First-principles data

Li2MgB4C4 [C2/c]
functional: r2SCAN+rVV10
density: 2.33 g cm⁻³
decomposition energy ΔE$_d$ (compound minus competing phases): 9 meV per atom
cohesive energy of the solid: 5.90 eV/atom

Pd$_3$Cu [#164]
functional: r²SCAN
density: 11.21 g cm⁻³
decomposition energy ΔE$_d$ (compound minus competing phases): 15 meV per atom
cohesive energy of the solid: 4.10 eV/atom
density of states at the Fermi level: 1.07 per eV per atom

Ba$_3$Ge$_4$Se [#62]
functional: r2SCAN+rVV10
density: 5.14 g cm⁻³
decomposition energy ΔE$_d$ (compound minus competing phases): 34 meV per atom
cohesive energy of the solid: 4.27 eV/atom

B2 ScPt [Pm-3m]
functional: GGA-PBEsol
density: 11.51 g cm⁻³
decomposition energy ΔE$_d$ (compound minus competing phases): 7 meV per atom
density of states at the Fermi level: 0.63 per eV per atom